DFT results

- cobalt aluminide [P2₁3, cubic], on the lattice of PtAl: GGA-PBEsol calculated band gap 0.0 eV; vs measured: unstrained CoAl (Pm-3m): band gap = 0 eV (metallic, no gap)
- SnTiSe4 [P-42c]: revTPSS reflectance at 589 nm 35.66 %, refractive index at 589 nm 3.654, extinction coefficient at 589 nm 1.029, refractive index at 193 nm 1.512, extinction coefficient at 193 nm 1.483
- InRuNi₂C [P4/mmm, tetragonal]: GGA-PBEsol (remark: without LO-TO splitting) top optical phonon 551 cm-1
- Ta₄VPd [Amm2, orthorhombic]: SOGGA calculated band gap 0.0 eV